First-principles data

crystal, system, method, DOS near EF (about ±0.2 eV) [states/eV per atom], average electron speed at the Fermi level [10⁵ m/s], spin polarization around the Fermi energy [%], largest on-site spin moment [μB]
B2 CoSi, -2.25% isotropic strain within the (001) plane, MVS, 0.487, 3.208, -52.57, 0.737